KCuNiSe3 (space group P21/m) was studied in r2SCAN, where its on-site magnetic moment m_Cu equals -0.04 Bohr magnetons and its on-site magnetic moment m_Ni equals 0.30 Bohr magnetons. Within r2SCAN, Ir1 Rh1 Ta1 V1 (space group I-4m2, #119) is found to have a mean atomic volume of 14.8 Å³ per atom. Within r2SCAN, RbKTiO3 (space group P21/m) is found to have a b-axis electron effective mass of 1.2 m_e, an electron effective mass at 7° from the a axis of 3.6 m_e and an electron effective mass in a direction tilted 7 degrees from the perpendicular to the ab plane of 14 m_e. Cl5 Li1 Yb2 (space group C2/c, #15) was studied in r2SCAN, where its C44 equals 22.7 GPa, its C55 equals 24.0 GPa, its C66 equals 14.4 GPa, its C15 equals -0.1 GPa, its C25 equals -6.8 GPa and its C35 equals -1.9 GPa. Within r2SCAN+U, Fe1 O6 Pa1 Sr2 (space group Fm-3m, #225) is found to have a me* of 5.50 m_e. Li1 P6 Zr5 (space group C2/m, #12) was studied in r2SCAN, where its small-sphere absorption in water over the 400–700 nm range equals 13 μm²/μm³ and its small-sphere absorption in water over the 700–1350 nm range equals 10 μm²/μm³. Within r2SCAN, Ni13 Pd2 (space group P-1, #2) is found to have a saturation magnetization of 0.69 T and a spin polarization at EF of -76 %. Within r2SCAN, Au2SnGe (space group R-3m) is found to have a small-sphere absorption in water over the 400–700 nm range of 7.0 μm²/μm³ and a small-sphere absorption in water over the 700–1350 nm range of 1.8 μm²/μm³.